With PET-OMAD-S (machine-learned potential), we obtain for the Pd-Tl compound Pd7Tl (No. 139) a C44 of 68.28 GPa, a Poisson's ratio (Voigt–Reuss–Hill average) of 0.387, a longitudinal acoustic velocity (polycrystalline average) of 4.187 km s⁻¹, a polycrystalline transverse sound velocity of 1.800 km s⁻¹ and a θ_D from elastic constants of 244.0 K.
With SevenNet-0 (machine-learned potential), we obtain for titanium vanadium carbide (TiVC) (No. 166) a C44 of 44.82 GPa, a Poisson's ratio (Voigt–Reuss–Hill average) of 0.330, a longitudinal acoustic velocity (polycrystalline average) of 6.824 km s⁻¹, a polycrystalline transverse sound velocity of 3.440 km s⁻¹ and a θ_D from elastic constants of 499.3 K.
Calculations on the Mn-Fe-Ni compound MnFe2Ni (No. 166) with MACE-MPA-0 (machine-learned potential) yield a C44 of 60.98 GPa, a Poisson's ratio (Voigt–Reuss–Hill average) of 0.306, a longitudinal acoustic velocity (polycrystalline average) of 5.430 km s⁻¹, a polycrystalline transverse sound velocity of 2.868 km s⁻¹ and a θ_D from elastic constants of 426.6 K.
With PET-MAD-S 1.6 (machine-learned potential), we obtain for KLaPo2 (No. 194) a C44 of 16.26 GPa, a Poisson's ratio (Voigt–Reuss–Hill average) of 0.284, a longitudinal acoustic velocity (polycrystalline average) of 2.929 km s⁻¹, a polycrystalline transverse sound velocity of 1.610 km s⁻¹ and a θ_D from elastic constants of 155.7 K.
With MACE-MPA-0 (machine-learned potential), we obtain for Ba3GaO5 (I4/mcm) a C44 of 17.30 GPa, a Poisson's ratio (Voigt–Reuss–Hill average) of 0.351, a longitudinal acoustic velocity (polycrystalline average) of 3.949 km s⁻¹, a polycrystalline transverse sound velocity of 1.891 km s⁻¹ and a θ_D from elastic constants of 241.1 K.
Calculations on the Ba-Pt-Pb compound BaPtPb3 (No. 107) with GGA-PBEsol yield a C44 of 13.76 GPa, a Poisson's ratio (Voigt–Reuss–Hill average) of 0.372, a longitudinal acoustic velocity (polycrystalline average) of 2.697 km s⁻¹, a polycrystalline transverse sound velocity of 1.219 km s⁻¹ and a θ_D from elastic constants of 132.8 K.
With SevenNet-l3i5 (machine-learned potential), we obtain for MgLi2SnTe4 (I-4) a C44 of 13.05 GPa, a Poisson's ratio (Voigt–Reuss–Hill average) of 0.339, a longitudinal acoustic velocity (polycrystalline average) of 3.056 km s⁻¹, a polycrystalline transverse sound velocity of 1.508 km s⁻¹ and a θ_D from elastic constants of 156.1 K.
Calculations on TiMoPt6 (P4/mmm) with PET-OMat-S (machine-learned potential) yield a C44 of 118.8 GPa, a Poisson's ratio (Voigt–Reuss–Hill average) of 0.318, a longitudinal acoustic velocity (polycrystalline average) of 4.531 km s⁻¹, a polycrystalline transverse sound velocity of 2.341 km s⁻¹ and a θ_D from elastic constants of 313.0 K.
Calculations on Ga2Al2BSb5 (No. 160) with PET-OMAD-S (machine-learned potential) yield a C44 of 25.19 GPa, a Poisson's ratio (Voigt–Reuss–Hill average) of 0.280, a Vickers hardness predicted by an empirical model of 4.289 GPa, a longitudinal acoustic velocity (polycrystalline average) of 4.273 km s⁻¹, a polycrystalline transverse sound velocity of 2.361 km s⁻¹ and a θ_D from elastic constants of 262.8 K.
With PET-OMAD-S (machine-learned potential), we obtain for CdAlSbSe (No. 160) a C44 of 17.80 GPa, a Poisson's ratio (Voigt–Reuss–Hill average) of 0.318, a longitudinal acoustic velocity (polycrystalline average) of 3.954 km s⁻¹, a polycrystalline transverse sound velocity of 2.042 km s⁻¹ and a θ_D from elastic constants of 222.9 K.
With SevenNet-0 (machine-learned potential), we obtain for the Sr-Ba-Al compound Sr2BaAl (No. 99) a C44 of 8.37 GPa, a Poisson's ratio (Voigt–Reuss–Hill average) of 0.308, a longitudinal acoustic velocity (polycrystalline average) of 2.921 km s⁻¹, a polycrystalline transverse sound velocity of 1.540 km s⁻¹ and a θ_D from elastic constants of 143.9 K.
With MACE-MPA-0 (machine-learned potential), we obtain for the Ti-Pd-Al compound TiPdAl (No. 194) a C44 of 30.49 GPa, a Poisson's ratio (Voigt–Reuss–Hill average) of 0.339, a longitudinal acoustic velocity (polycrystalline average) of 5.409 km s⁻¹, a polycrystalline transverse sound velocity of 2.671 km s⁻¹ and a θ_D from elastic constants of 358.9 K.
Calculations on titanium tantalum vanadium carbide (Ti2TaVC4) (No. 166) with MACE-MPA-0 (machine-learned potential) yield a C44 of 234.9 GPa, a Poisson's ratio (Voigt–Reuss–Hill average) of 0.223, a longitudinal acoustic velocity (polycrystalline average) of 8.744 km s⁻¹, a polycrystalline transverse sound velocity of 5.220 km s⁻¹ and a θ_D from elastic constants of 795.9 K.
With PET-OMAD-S (machine-learned potential), we obtain for ordered Cd0.5Mg0.5Se0.25Te0.75 (No. 160) a C44 of 10.66 GPa, a Poisson's ratio (Voigt–Reuss–Hill average) of 0.356, a longitudinal acoustic velocity (polycrystalline average) of 3.418 km s⁻¹, a polycrystalline transverse sound velocity of 1.614 km s⁻¹ and a θ_D from elastic constants of 170.3 K.
With PET-MAD-S 1.6 (machine-learned potential), we obtain for Cd6S5Se (P3m1) a C44 of 12.53 GPa, a Poisson's ratio (Voigt–Reuss–Hill average) of 0.384, a longitudinal acoustic velocity (polycrystalline average) of 3.999 km s⁻¹, a polycrystalline transverse sound velocity of 1.733 km s⁻¹ and a θ_D from elastic constants of 197.0 K.
With SevenNet-0 (machine-learned potential), we obtain for Hf6N2O (No. 162) a C44 of 38.09 GPa, a Poisson's ratio (Voigt–Reuss–Hill average) of 0.376, a longitudinal acoustic velocity (polycrystalline average) of 4.294 km s⁻¹, a polycrystalline transverse sound velocity of 1.917 km s⁻¹ and a θ_D from elastic constants of 259.2 K.
Calculations on the Mg-Y-Cu compound Mg3YCu4 (No. 123) with PET-OMAD-S (machine-learned potential) yield a C44 of 38.50 GPa, a Poisson's ratio (Voigt–Reuss–Hill average) of 0.314, a longitudinal acoustic velocity (polycrystalline average) of 4.609 km s⁻¹, a polycrystalline transverse sound velocity of 2.400 km s⁻¹ and a θ_D from elastic constants of 313.7 K.
With PET-MAD-S 1.6 (machine-learned potential), we obtain for ordered In0.2Al0.8P0.6As0.4 (No. 119) a C44 of 52.90 GPa, a Poisson's ratio (Voigt–Reuss–Hill average) of 0.261, a Vickers hardness predicted by an empirical model of 6.159 GPa, a longitudinal acoustic velocity (polycrystalline average) of 6.050 km s⁻¹, a polycrystalline transverse sound velocity of 3.440 km s⁻¹ and a θ_D from elastic constants of 403.7 K.
Calculations on MgSc2B6 (P6/mmm) with PET-MAD-S 1.6 (machine-learned potential) yield a C44 of 124.0 GPa, a Poisson's ratio (Voigt–Reuss–Hill average) of 0.135, a longitudinal acoustic velocity (polycrystalline average) of 10.15 km s⁻¹, a polycrystalline transverse sound velocity of 6.593 km s⁻¹ and a θ_D from elastic constants of 1004 K.
With PET-OMat-S (machine-learned potential), we obtain for HfSi3CGe3 (No. 160) a C44 of 33.30 GPa, a Poisson's ratio (Voigt–Reuss–Hill average) of 0.302, a longitudinal acoustic velocity (polycrystalline average) of 5.329 km s⁻¹, a polycrystalline transverse sound velocity of 2.836 km s⁻¹ and a θ_D from elastic constants of 347.2 K.
Calculations on Mo4Si2CN (No. 164) with PET-OMat-S (machine-learned potential) yield a C44 of 117.7 GPa, a Poisson's ratio (Voigt–Reuss–Hill average) of 0.355, a longitudinal acoustic velocity (polycrystalline average) of 6.409 km s⁻¹, a polycrystalline transverse sound velocity of 3.042 km s⁻¹ and a θ_D from elastic constants of 438.1 K.
With BEEF-vdW, we obtain for CuIn2AsTe2 (No. 119) a C44 of 26.23 GPa, a Poisson's ratio (Voigt–Reuss–Hill average) of 0.294, a longitudinal acoustic velocity (polycrystalline average) of 3.493 km s⁻¹, a polycrystalline transverse sound velocity of 1.886 km s⁻¹ and a θ_D from elastic constants of 198.3 K.
Calculations on magnesium scandium hafnium oxide (MgSc2HfO6) (No. 146) with SevenNet-0 (machine-learned potential) yield a C44 of 73.53 GPa, a largest normal-mode wavenumber at the simulation cell's Brillouin-zone center of 638.9 cm-1, a Poisson's ratio (Voigt–Reuss–Hill average) of 0.300, a longitudinal acoustic velocity (polycrystalline average) of 6.808 km s⁻¹, a polycrystalline transverse sound velocity of 3.636 km s⁻¹ and a θ_D from elastic constants of 530.8 K.
With GGA-PBEsol, we obtain for iridium germanide (IrGe2) (No. 225) a C44 of 28.14 GPa, a Poisson's ratio (Voigt–Reuss–Hill average) of 0.423, a longitudinal acoustic velocity (polycrystalline average) of 4.194 km s⁻¹, a polycrystalline transverse sound velocity of 1.535 km s⁻¹ and a θ_D from elastic constants of 201.1 K.